DFT results

| formula | space group | functional | average linear thermal expansion coefficient at 300 K (machine-learning potential) [10⁻⁶/K] | linear thermal expansivity α averaged over 300–1000 K with a machine-learned force field [10⁻⁶/K] | thermodynamic Grüneisen parameter at 300 K computed with a machine-learned interatomic potential | thermal pressure coefficient at 300 K from a machine-learning potential [MPa/K] |
|---|---|---|---|---|---|---|
| Hf15NbGe16 | Cm | a learned potential, quasi-harmonic to first order, on a structure that the potential relaxed and DFT didn't | 9.0 | 9.3 | 1.74 | 3.78 |